When the reactant complex of the gas-phase reaction Si(OCH3)3(CH2CH2CH3) + cyclo[NHSiH2NHSiH2] → Si(OCH3)2(CH2CH2CH3)(NHSiH2NHSiH2OCH3) (singlet; second reactant: a molecular model of a silazane ring of two Si; surface modeled: silicon nitride) is calculated with ωB97X-D3(BJ), the sum of Hirshfeld charges on the atoms of the first reactant is 0.10 e.

When the ReCl5···HCOOH precursor complex on the gas-phase protolysis pathway to Re(HCOO)Cl4 + HCl (triplet multiplicity) is calculated with ωB97X-V, the sum of Hirshfeld charges on the atoms of the first reactant is -0.18 e and the net spin population (α − β) on the first reactant moiety is 1.98.